Simulation summary

r2SCAN predicts that monoclinic Cd₂Sn₂Sb₃P (C2) has an atomic volume of 32.3 Å3/atom.

r2SCAN, Reuss's bound at 300 K gives cubic Y₃Ni₆Al₂ (Im3̄m) a BR (300 K, r2SCAN) of 104.9 GPa.